compound  space group  functional  energy of mixing from LaSe2 and LaS2 in the Immm structure [meV/atom]
ordered LaSe1.5S0.5  #44  N12  31.87